Simulation summary

Crystal	Symmetry	Case	Method	Result
Mn2HgSn	Pmmm	+1.5% biaxial strain in the (100) plane	DFT-PBE	first-shell Sn bond distance (max.) 3.110 angstrom; (100) out-of-plane strain -1.645 %
orthorhombic ordered Sn0.5Ge0.5O	#36	at p = 3 GPa	rev-vdW-DF2	first-shell Sn bond distance (max.) 2.426 angstrom; relative volume variation -8.096 %
CdSn2ZnO4	Pmm2	at 9 GPa	r2SCAN+D3(BJ)	first-shell Sn bond distance (max.) 2.153 angstrom; relative volume variation -17.02 %
monoclinic Ni3 Sb2 Sn2	#8	under biaxial strain of -1% in the (001) plane	DFT (LDA)	first-shell Sn bond distance (max.) 2.926 angstrom; (001) out-of-plane strain 1.034 %
monoclinic Al4 O8 Sn1 Zn1	#12	under biaxial strain of -0.75% in the (001) plane	DFT-PBEsol	first-shell Sn bond distance (max.) 2.285 angstrom; (001) out-of-plane strain 0.707 %
orthorhombic Ag1 Cu3 Ni2 Sn2	#38	under biaxial strain of +1.5% in the (010) plane	DFT-PBE	first-shell Sn bond distance (max.) 2.898 angstrom; (010) out-of-plane strain -1.625 %
monoclinic ordered SnS1.25Se0.75	#8	under biaxial strain of -3% in the (001) plane	DFT-PBEsol	first-shell Sn bond distance (max.) 2.690 angstrom; (001) out-of-plane strain 1.307 %
monoclinic Pt1 Sn1 Te4	#10	under biaxial strain of -1% in the (010) plane	rev-vdW-DF2	first-shell Sn bond distance (max.) 3.010 angstrom; (010) out-of-plane strain 0.656 %